Formula  System  Method  Remark  Shortest Si-O bond distance [Å]  Longest Si-O bond distance [Å]  Si–O bond length to the adsorbate [Å]
surface of dried amorphous SiO₂, with exposed Si atoms under strain and 1.4 free OH per square nanometre  surface Si atom (bonded to 3 O, and to O of the adsorbate; 1.3 Å below the adsorbate-free surface's top heavy atom) beside reacted AlMe2(OiPr) (inserted into a surface Si-O bond), 0.69 nm⁻² coverage  r²SCAN+rVV10  one small patch, and a learned potential made the glass; the surface is metastable, as it has a lower form; other products may be lower  1.62  1.65  1.67